First-principles data

With RPBE, we obtain for a single In adatom at a densely packed step edge of Al(100) an energy at the step's foot relative to the terrace of -0.126 eV.
With r²SCAN on HSE06 geometries, we obtain for Pt on the Zr site (PtZr) in monoclinic ZrO2 (charge +2, spin 1, about C1 symmetry, nucleus: Zr with 7 O at 2.06 to 2.26 Å, 4.33 Å from the atom with the most spin) (remark: hardly checked against measurements for such a metal; a lower, rearranged state exists; the isotropic part is numerically unsure by about 3 MHz; the isotropic part lacks core polarization; in a test radical the isotropic part was over 25% off the all-electron value) an isotropic ⁹¹Zr hyperfine coupling a of -4.69 MHz.
With r²SCAN molecular dynamics, we obtain for the recoil ejection of N from the surface of TiN(111), with a full layer of O in the places of the next N (18.31 eV N recoil perpendicular to and away from the surface, site 2.18 Å below the outermost atom, 6 N–Ti surface bonds, cell area 0.93 nm², 0 K, one run) a kinetic energy of the N along the normal (at 3.46 fs) of 15.97 eV, a kinetic energy of the N along the normal (at 7.37 fs) of 11.03 eV, a kinetic energy of the N along the normal (at 11.29 fs) of 8.00 eV, a kinetic energy of the N along the normal (at 16.64 fs) of 6.91 eV, a kinetic energy of the N along the normal (at 22.4 fs) of 5.34 eV and a kinetic energy of the N along the normal (at 28.17 fs) of 3.24 eV.
Calculations on the reaction Si3H8* → SiH3SiH2* + SiH3* on Si-terminated Mo3Si(110) precovered with 7.4 Br per nm² (1.35 nm² cell) with RPBE//rev-vdW-DF2 (remark: not checked against measurements; it may split as it lands; the layer rearranges into a higher form than its reference, and a lower one may exist; an adsorbed state may be short-lived) yield a reaction energy (each species adsorbed separately) of 2.04 eV.
Calculations on RuCp2 adsorbed on Si(111), with one OH on each top Si atom (coverage 0.87 per nm², intact) with HSE06-D3//r²SCAN+rVV10 (remark: not checked against measurements; an idealized termination) yield an adsorption energy (negative if bound) of -0.60 eV.
With r2SCAN meta-GGA, we obtain for an O atom (bonded to 3 In; to 4 In without the defect; 3.48 Å from the defect) at an O vacancy holding one H (charge -1; as H on metal; the missing O was bonded to 2 In and 1 Zn; nearest metals In at 1.4 Å, In at 2.0 Å, Zn at 3.1 Å, Zn at 3.2 Å and In at 3.7 Å) in amorphous ternary oxide containing indium and zinc in a mole ratio of 2 to 1 (remark: not checked against measurements; a learned potential made the glass; metals trap two of the electrons, and in HSE06 such forms are almost never as stable as charge +1; includes a lasting rearrangement of the glass; without the cell's charged background, about 0.2 eV higher per unit of positive charge; with the core hole its sign may differ) an initial-state O 1s binding-energy shift (relative to its element's mean in the defect-free film) of -0.10 eV and an initial-state O 1s binding-energy shift (relative to the same atom without the defect) of -0.58 eV.
Calculations on an O atom (bonded to 1 Ga and 3 Zn at 1.88 to 2.09 Å) in amorphous ternary oxide containing gallium and zinc in a mole ratio of 1 to 1 (no defects, quench #6) with r2SCAN meta-GGA (remark: such values missed their lab check; a learned potential made the glass) yield a quadrupole coupling C_Q of ¹⁷O of -2.65 MHz and a field-gradient asymmetry η of 0.78.
Calculations on an isolated Bi adatom at the B-type step (triangular microfacet) on Pd(111) with RPBE (remark: the slab's magnetism may be an artefact) yield an energy at the step's foot relative to the terrace of -0.698 eV.
With harmonic transition-state theory on rev-vdW-DF2, we obtain for the fragmentation of surface-bound SiF3CH3 into CH3 and SiF3 adsorbates on ZrSi2(021) (Si as the terminating layer, unit cell edges c < a < b) (remark: this method missed its lab check on barriers) a log10 of the forward rate constant in s⁻¹ (200 °C) of -4.0, a log10 of the forward rate constant in s⁻¹ (300 °C) of -1.3, a log10 of the forward rate constant in s⁻¹ (400 °C) of 0.5, a log10 of the backward rate constant in s⁻¹ (300 °C, per site at unit coverages) of -8.5 and a log10 of the reaction probability per collision from the gas (300 °C) of -14.6.
With DFT (PBEsol), we obtain for an ordered alloy with C substituting for 1 of 8 P atoms in InP (space group F-43m) (charge-neutral In8P7C cell with F-43m symmetry, sheared on the (111) plane in the [11-2] direction, remaining stresses relaxed to zero) (remark: not checked against measurements; earlier instabilities weren't tested) an ideal shear strength (first peak of the true stress) of 3.66 GPa, an engineering shear strain at the peak stress of 31.5 % and a change in the ideal shear strength from the pure host's of -7.9 %.
With rev-vdW-DF2, we obtain for Ni(CH3NC(CH3)NCH2)* on Al-terminated Ni2Al3(10-11) a shortest bond from adsorbate Ni to surface Al of 2.33 Å, a shortest bond from adsorbate C to surface Al of 2.08 Å, a shortest bond from adsorbate N to surface Al of 1.97 Å, a longest C-N bond length within the adsorbate of 1.47 Å, a C-C bond length within the adsorbate of 1.51 Å and a Ni-N bond length within the adsorbate of 2.14 Å.
With r2SCAN meta-GGA, we obtain for the Fe_Ga substitutional defect near the SiO2/GaN interface, polar-face model (3.2 Å deep in GaN, interface 1, Ga-face (0001) GaN/SiO2) (remark: one site in one model) a transition level above valence band of GaN (0/-1) of 2.14 eV.
With r2SCAN meta-GGA, we obtain for the Sc-vacancy pair (ScHf–VO) in HfZrO4 (space group Pc) (O site, 2 Hf + 1 Zr neighbours at a mean 2.11 Å, net moment 1 μB at charge +2 and 0 μB at charge +1) (remark: one charge would lose its carrier to a band; from an extrapolated curve; such values missed their lab check) a relaxation energy (charge +2, from the geometry of charge +1) of 0.88 eV and a Huang Rhys factor (charge +2, from the geometry of charge +1) of 26.
Calculations on a free-standing (101) film of 8 cation layers cut from polar orthorhombic (Pca21) HfO2 (polar axis c, with 1 × (O replaced by N on the positive face and H⁺ added on the negative face) per 36 Å² cell) with r²SCAN+rVV10 (remark: not checked against measurements; the bare film is only metastable) yield an energy change from the bare film (per pair of charges put on the faces, taking up NH3 and giving off H2O, negative if favorable) of -0.063 eV.
Calculations on the Cl-Ge pair (ClO–GeAl) in alpha-Al2O3 (spin-1/2 center with charge -1 and roughly C1 symmetry) with r²SCAN on HSE06 geometries yield a net spin on all the Al atoms of 0.09 electrons, a net spin on all the Cl atoms of 0.06 electrons, a net spin on all the Ge atoms of 0.54 electrons and a net spin on all the O atoms of 0.31 electrons.
Calculations on one adsorbed Cu atom on a (0001)-oriented Ti substrate compressed by 3% along both in-plane directions with DFT (PBEsol) (remark: the same calculation in r2SCAN+rVV10 missed its lab check on metal adatoms; the program warned about an electronic state; the clean slab's structure differs between functionals) yield an adsorption energy from the free atom (negative if bound) of -3.992 eV.
With r²SCAN+rVV10, we obtain for a C atom (bonded to 4 C) of intact adsorbed dicobalt hexacarbonyl tert-butylacetylene on clean C54-TiSi2(001) (θ = 0.64 nm⁻²) (remark: the thin slab distorts; the surface is metastable, as it has a lower form; partly dissociated, with a bond stretched by over 18%) a shortest bond length C-C of 1.51 Å, a longest bond length C-C of 1.54 Å and a height above the adsorbate-free surface's top heavy atom of 4.6 Å.
With r²SCAN-D4//ωB97X-D3(BJ), we obtain for the pre-reactive complex for the protonolysis reaction Ta(CH3)2Cl3 + HCl → Ta(CH3)Cl4 + CH4 in the gas phase (multiplicity: singlet) (remark: not checked against measurements) an enthalpy at 298 K relative to the separated reactants of -11.3 kJ/mol.
With r²SCAN+rVV10//rev-vdW-DF2, we obtain for CH3C(CH2)CH2 on the Al/Ru-terminated (110) surface of RuAl (remark: the same calculation in rev-vdW-DF2 missed its lab check; the slab's lower magnetic state isn't used) a formation energy (against CH4(g) and H2(g)) of 2.43 eV.
With ωB97M-V/SMD//B3LYP-D4 with no outer waters, we obtain for [Hg(SO4)2(H2O)4]²⁻(aq) (octahedral, singlet, ligand bound by 2 sulfuryl O; ligand, in any protonation state: sulfate) a lowest Wiberg bond order from Hg to the ligand's sulfuryl O of 0.15, a highest Wiberg bond order from Hg to the ligand's sulfuryl O of 0.16, a lowest Wiberg bond order from Hg to water of 0.10 and a highest Wiberg bond order from Hg to water of 0.12.
Calculations on Fe on the Si site (FeSi) in β-Si3N4 (ground-state structure at each charge state q) with r2SCAN meta-GGA (remark: the spin is unsure; a doubtful electronic state; not checked against measurements) yield a transition level above valence band (0/-1) of 0.58 eV, a pressure coefficient of the transition level's height above the valence band (0/-1) of 17 meV/GPa and a pressure coefficient of the transition level's depth below the conduction band (0/-1) of -2 meV/GPa.
Calculations on Sn on the Nb site (SnNb) in rhombohedral LiNbO3 (space group R3c) with DD-RSH-CAM (remark: a charge may not be stable; this method missed its lab check) yield a transition level above valence band (+2/-1) of 2.03 eV, a transition level below conduction band (+2/-1) of 4.16 eV and a transition level below conduction band (-1/-2) of 0.52 eV.
Calculations on a C atom (in C6H14N; bonded to 3 H and C; one of 4 alike) of the adsorbed product of the step SiH3(NiPr2) → SiH3* + NiPr2* on bare TiO2 rutile (110) surface (θ = 0.87 nm⁻²) with PBEsol ΔSCF on r²SCAN+rVV10 geometries (remark: not checked against measurements; the product may have lower forms) yield a core-level C 1s binding-energy shift (relative to C bonded to 3 H and C in gaseous SiH3(NiPr2)) of -0.41 eV.
With r2SCAN meta-GGA, we obtain for interstitial O near the interface of amorphous HfO2 on amorphous SiO2 (2.1 Å into the amorphous HfO2 from interface 2, bonded to 1 Hf + 1 Si at charge 0, bonded to 2 Hf + 1 Si at charge -2) (remark: one site in one model; a metastable level in HSE06; its depth differs with its charge; the same calculation in HSE06 missed its lab check) a transition level above valence band of amorphous HfO2 (-1/-2) of 0.93 eV.